Calculated properties

non-crystalline In-Ga oxide of metal composition In:Ga = 1:2, 24 In atoms, defect-free, quenched sample 6 / DFT (r2SCAN) (remark: not checked against measurements; a learned potential made the glass) / initial-state ΔBE(In 1s), avg. of the 9 atoms bonded to 5 O vs. avg. of all In 0.21 eV / initial-state ΔBE(In 1s), avg. of the 14 atoms bonded to 6 O vs. avg. of all In -0.13 eV
non-crystalline In-Zn oxide of metal composition In:Zn = 2:1, 48 In atoms, defect-free, quenched sample 4 / DFT (r2SCAN) (remark: not checked against measurements; a learned potential made the glass) / initial-state ΔBE(In 1s), avg. of the 25 atoms bonded to 5 O vs. avg. of all In 0.04 eV / initial-state ΔBE(In 1s), avg. of the 20 atoms bonded to 6 O vs. avg. of all In -0.07 eV